Task: estimate the r²SCAN+rVV10 result for Pt at the Ir position (next to 12 Ir) in RuIr7 (Fm-3m) (1 of 28 replaced).
Answer: ΔE_sub 0.24 eV

Task: estimate the AM05 result for Fe at the Rh position in Mg4RhCu3 (P4/mmm) (1 of 4 replaced) (remark: doubtful: it includes the strain energy of another functional's geometry).
Answer: ΔE_sub 1.97 eV

Q: What does PET-OMat-S (machine-learned potential) give for Ba at the Sr position in SrBiAs (C2/c) (1 of 10 replaced)?
A: The ΔE_sub is -0.09 eV.

Q: What does r²SCAN+SOC give for Te substituting for Sb in famatinite Cu3SbS4 (I-42m) (1 in 4) (remark: doubtful: it includes the strain energy of another functional's geometry)?
A: The ΔE_sub is 1.37 eV.

Task: estimate the r²SCAN-L result for Si substituting for Al in LaAlGe (P63/mmc) (1 in 12) (remark: doubtful: it includes the strain energy of another functional's geometry).
Answer: ΔE_sub 0.57 eV

Task: estimate the r2SCAN result for Cl at the C position in Ti2W4CN5 (P3m1) (1 of 4 replaced) (remark: doubtful: the cell may not be fully relaxed).
Answer: ΔE_sub 2.06 eV

Task: estimate the rVV10 result for As substituting for Se (site 3 of 7) in TiSn3SSe7 (Pm) (1 in 14) (remark: doubtful: it relaxed to a cell whose proportions differ from the given one's by over 8%).
Answer: ΔE_sub 1.15 eV

Task: estimate the PBEsol result for Co substituting for Rh in LaRhSn2 (R-3m) (1 in 8).
Answer: ΔE_sub 1.15 eV

Task: estimate the MACE-MPA-0 (machine-learned potential) result for Pd at the Cu position in Pt2CuZn (P4/mmm) (1 of 8 replaced).
Answer: ΔE_sub 0.32 eV

Q: What does r2SCAN give for Ga at the Sn position (10-fold site) in Pd2AgSn4 (R-3m) (1 of 16 replaced)?
A: The ΔE_sub is -0.10 eV.

Q: What does PBEsol give for Sn substituting for W in WO3 (P-421m) (1 in 8) (remark: doubtful: the cells may differ in a second way, such as a distortion that only some of them made, so their differences needn't come from the stated change)?
A: The ΔE_sub is 6.41 eV.

Task: estimate the HSE06 result for Bi at the As position in enargite (Cu3AsS4) (1 of 4 replaced) (remark: doubtful: it includes the strain energy of another functional's geometry).
Answer: ΔE_sub 1.20 eV

Q: What does r2SCAN give for Al at the Sb position in Sc10Sn3Sb3 (P31m) (1 of 9 replaced)?
A: The ΔE_sub is 1.37 eV.

Task: estimate the r2SCAN result for Sb substituting for Sn (site 2 of 2) in ZrTaSn2S8 (P2/m) (1 in 4) (remark: doubtful: it includes the strain energy of another functional's geometry).
Answer: ΔE_sub 1.21 eV

Task: estimate the PET-OMat-S (machine-learned potential) result for Li at the Au position in CrPd2Au (P4/mmm) (1 of 8 replaced).
Answer: ΔE_sub -0.18 eV

Task: estimate the SevenNet-0 (machine-learned potential) result for Sn at the Mg position in MgTiGa2 (P4/mmm) (1 of 8 replaced) (remark: doubtful: it relaxed to a cell whose proportions differ from the given one's by over 8%).
Answer: ΔE_sub 0.06 eV

Q: What does MS-B86bl give for Sn at the Pb position in Pb2GeBr6 (P-31m) (1 of 6 replaced) (remark: doubtful: it includes the strain energy of another functional's geometry)?
A: The ΔE_sub is 0.52 eV.

Task: estimate the HSE06 result for Bi at the Cu position in infinite-layer SrCuO2 (1 of 8 replaced) (remark: doubtful: it includes the strain energy of another functional's geometry).
Answer: ΔE_sub 0.05 eV

Q: What does LDA give for In at the Cd position in Cs2MgCdP2 (P-4m2) (1 of 8 replaced)?
A: The ΔE_sub is 0.63 eV.

Task: estimate the PET-MAD-S 1.6 (machine-learned potential) result for Sb at the Sn position (site 2 of 3) in ordered Sn0.5Ge0.5 (P-1) (1 of 12 replaced).
Answer: ΔE_sub 0.26 eV

Task: estimate the HSE06 result for Pt at the Ti position in tetragonal strontium titanate (I4/mcm) (1 of 8 replaced) (remark: doubtful: it includes the strain energy of another functional's geometry).
Answer: ΔE_sub 8.49 eV

Q: What does BEEF-vdW give for O at the N position in W2NCl8 (P-1) (1 of 4 replaced) (remark: doubtful: it includes the strain energy of another functional's geometry)?
A: The ΔE_sub is -1.93 eV.

Q: What does vdW-DF-cx give for Ge substituting for Ga (next to 3 As and 1 P) in Ga3Al3P2As4 (Pmm2) (1 in 6) (remark: doubtful: it includes the strain energy of another functional's geometry)?
A: The ΔE_sub is 1.48 eV.

Q: What does r²SCAN+rVV10 give for Ag at the Rh position in C15 LaRh2 (Fd-3m) (1 of 16 replaced)?
A: The ΔE_sub is 0.83 eV.